DFT results

Within r2SCAN+rVV10, a C atom (in C6H17HfN2O; bonded to 2 H, N and C; one of 2 alike) of the adsorbed product of the step O-Hf(NEtMe)3* + H2O → O-Hf(NEtMe)2(OH)* + HNEtMe (earlier: Hf(NEtMe)4 binds at O-H and loses NEtMe as HNEtMe) on silanol-terminated SiO₂ (α-cristobalite, (101) face) with 4.9 single ≡Si–OH sites per nm² (coverage 0.61 per nm²) (remark: the product may have lower forms) is found to have a bond length C-H of 1.10 Å, a bond length C-N of 1.46 Å, a bond length C-C of 1.53 Å and a height above the adsorbate-free surface's top heavy atom of 2.0 Å.